Calculated properties

[rVV10] C6H6N2OTe2 (P2_1, No. 4): calculated direct band gap = 0.738 eV
[PBEsol0] Zn5CdSe4Te2 (P31m, No. 157), under biaxial strain of +1.6% in the (0001) plane, other dimensions fixed: calculated band gap E_g = 2.24 eV
[HISS] Au4CrTa7 (I4mm, No. 107): electronic density of states near the Fermi level (within about 0.4 eV) = 0.356 states/eV per atom
[HSE] In2Ag2Cu4Au (C2/m, No. 12): electronic density of states near the Fermi level (within about 0.2 eV) = 0.233 states/eV per atom
[GGA-PBEsol] InSnAu2Co (P3m1, No. 156): D_calc = 12.17 g/cc, avg. NN distance r_NN = 2.662 Å, a-axis length = 4.463 Å, unit cell dimension c = 5.431 Å, mean Sn-site bond distance (CN = 8) = 2.878 Å
[r2SCAN+rVV10] SiGeSb2Se6 (R-3, No. 148), R-3-type order, 0% pairs of dissimilar atoms (remark: doubtful: it includes the strain energy of another functional's geometry): ΔE relative to the R3 configuration = 1.975 meV atom⁻¹
[r²SCAN] Bi3Ga2AlCd3Te3 (Cm, No. 8), Cm-type order, 67% pairs of dissimilar atoms: volume = 33.6 Å³ per atom
[MACE-MPA-0 (machine-learned potential)] Sc3LaAs4Se4 (Pm, No. 6) (remark: without LO-TO splitting): highest-frequency Γ mode without LO–TO splitting = 229 cm^-1
[GGA-PBEsol] Cu2AuSn (P4/mmm): volume = 15.5 Å³ per atom
[r²SCAN] InPt2 (P6_3/mmc, No. 194), +1% equibiaxial strain in (0001): a-axis length = 4.593 Å, unit cell dimension c = 5.628 Å, D_calc = 16.31 g/cc, avg. NN distance r_NN = 2.706 Å, shortest Pt–neighbor distance in the first coordination shell = 2.652 Å, d_max from Pt to its first coordination shell = 3.002 Å
[GW (G0W0 from HSE06)] HgRb2Se2 (C2/m, No. 12): calculated direct band gap = 3.400 eV
[LDA] V3Ge (Pm-3n, No. 223), cell parameters taken from V3Sn: wavenumber of the lowest-lying optical phonon at the Brillouin zone centre (negative if imaginary) = 96.09 cm^-1
[HSE] MgCl2, sheet, +1% biaxial strain in its plane (remark: without LO-TO splitting): highest-frequency Γ mode without LO–TO splitting = 389 cm^-1
[r²SCAN] Hg7MgS4Se4 (P3m1, No. 156), +1.2% equibiaxial strain in (11-20): a-axis length = 4.287 Å, unit cell dimension c = 28.25 Å, D_calc = 7.007 g/cc, avg. NN distance r_NN = 2.599 Å, shortest Se–neighbor distance in the first coordination shell = 2.605 Å, d_max from Se to its first coordination shell = 2.705 Å
[GW (G0W0 from PBEsol)] MgZnSe2 (R3m), +2.4% biaxial strain in the (10-10) plane: calculated direct band gap = 2.435 eV
[r²SCAN] Pt5Co2Fe (Cm, No. 8): electronic density of states near the Fermi level (within about 0.4 eV) = 0.682 states/eV per atom, spin polarization near E_F = -38.79 %, maximum site-projected spin moment = 3.461 μ_B, ΔE relative to the Cmmm configuration = -2.626 meV atom⁻¹
[rev-vdW-DF2] Hf2ZrSnTe6S2 (P2/m): enthalpy of formation = -0.84 eV/atom
[HSE] AgTi (Fd-3m, No. 227): net magnetization = 0.99 μB/atom
[r²SCAN] Y4PdPtN4 (Cmmm): volume = 15.1 Å³ per atom
[HSE] RbIF6 (R-3m, No. 166) (remark: doubtful): orientationally averaged effective hole mass (harmonic average) = 4.069 m_e
[r2SCAN+rVV10] PtRbCsH4 (I-4m2, No. 119): volume = 21.9 Å³ per atom
[SevenNet-l3i5 (machine-learned potential)] VTi3B4 (Cm, No. 8), under uniaxial strain of +0.75% in the [100] direction: volume = 10.1 Å³ per atom
[HSE] CdCa2O3 (Immm, No. 71): volume = 13.5 Å³ per atom
[MGGAC] YPd2Bi (P4/mmm), P4/mmm order with 33% unlike pairs (remark: doubtful): electronic density of states near the Fermi level (within about 0.4 eV) = 0.511 states/eV per atom